Within r2SCAN+D3(BJ), a nanosheet of GaGeSe (R3̄m, #166) (2-layer stack) is found to have an electron affinity of 4.21 eV.
Within DFT-PBEsol, a (110)-oriented KAgC₂ surface (P4/mmm, #123) (12.0-Å-thick slab) is found to have an electron affinity of 2.89 eV.
A nanosheet of TiSn₃S₃Se₅ (Pm, #6) (2-layer stack) was studied in DFT (LDA) (remark: doubtful), where its electron affinity equals 6.11 eV.
a (100)-oriented YAgS₂ surface (P2/m, #10) (19.4-Å-thick slab) was studied in DFT (LDA), where its electron affinity equals 3.50 eV.
a (100)-oriented In₄AlP₃Sb₂ surface (I4̄m2, #119) (6.4-Å-thick slab) was studied in r2SCAN+D3(BJ)-ATM, where its electron affinity equals 4.58 eV.
Within DFT-r2SCAN, the (100) surface of SrS3 (P-421m) (10.0 Å film) is found to have an electron affinity of 3.83 eV.
a (112̄0)-oriented MgZn₄S₃Te₂ surface (R3m, #160) (8.0-Å-thick slab) was studied in DFT-HSE06, where its electron affinity equals 3.19 eV.
Within HSE12s, a (110)-oriented Rb₂AgRhCl₆ surface (Fm3̄m, #225) (7.0-Å-thick slab) is found to have an electron affinity of 4.79 eV.
Within HISS, the (110) surface of MgSiO3 post-perovskite (Cmcm) (10.3 Å film) is found to have an electron affinity of 1.65 eV.
Within DFT-r2SCAN, the (001) surface of InHBr (C2/m) (13.4 Å film) is found to have an electron affinity of 2.71 eV.
Within HSE06@PBE, a (100)-oriented Pb₄S₂SeTe surface (C2/m, #12) (21.1-Å-thick slab) is found to have an electron affinity of 4.32 eV.
Within DFT-HSE06, the (100) surface of In4GaAs2Sb3 (Imm2) (8.9 Å film) is found to have an electron affinity of 3.77 eV.
Within DFT-HSE06, the (010) surface of Rb2HOCl (P21/m) (8.8 Å film) is found to have an electron affinity of 1.21 eV.
a (110)-oriented ScCrO₄ surface (I4₁/amd, #141) (4.8-Å-thick slab) was studied in PBEsol+SOC, where its electron affinity equals 5.30 eV.
Within DFT-PBEsol, a (112̄0)-oriented MgCd₂Sn₂Se₅ surface (R3m, #160) (4.1-Å-thick slab) is found to have an electron affinity of 3.54 eV.
a (110)-oriented Bi₃Te₂Se₂ surface (C2/m, #12) (8.3-Å-thick slab) was studied in DFT-HSE06, where its electron affinity equals 4.17 eV.